monoclinic intermetallic Ni3Sn2In2 in C2/m by DFT (r2SCAN) → mean density of states in a window of roughly ±0.2 eV centred on EF 0.428 states/eV per atom
rhombohedral sodium chromium oxide (NaCrO2) in R-3m by DFT (PBE) (remark: doubtful) → mean density of states in a window of roughly ±0.2 eV centred on EF 0.131 states/eV per atom, spin polarisation in the vicinity of the Fermi level 72.74 %
orthorhombic Nb2GeS in Imm2 by DFT (PBEsol) (remark: doubtful) → mean density of states in a window of roughly ±0.2 eV centred on EF 0.196 states/eV per atom
MoPtP2F2 in P3m1, at 1.5 GPa by DFT (PBE) (remark: doubtful) → mean density of states in a window of roughly ±0.2 eV centred on EF 0.395 states/eV per atom
rhombohedral intermetallic W3Re in R-3m by DFT (PBEsol) → mean density of states in a window of roughly ±0.2 eV centred on EF 0.706 states/eV per atom, average electron speed at the Fermi level 6.530 10⁵ m/s
ScInNb2S4Se4, isolated sheet by PW91 → mean density of states in a window of roughly ±0.2 eV centred on EF 0.186 states/eV per atom
Ag2In2Bi in Cm, on the lattice of Ag2In2Sn by DFT-LDA (remark: doubtful: the k-mesh, or the interpolation on it, may be too coarse) → mean density of states in a window of roughly ±0.2 eV centred on EF 0.345 states/eV per atom
rhombohedral InGaPSb in R3m, sheared by +6.75% between the [0001] and [1-100] axes by DFT-LDA → mean density of states in a window of roughly ±0.2 eV centred on EF 0.140 states/eV per atom, E_strain 9.112 meV per atom, shear stress 1.575 GPa